DFT results

We ran DFT-r2SCAN on ruthenium aluminide (space group Pm-3m, #221) (in compression along [111], other stresses relaxed) and found that its interatomic distance of the most elongated Ru-Al neighbor pair at 10% strain in compression is 2.612 Å.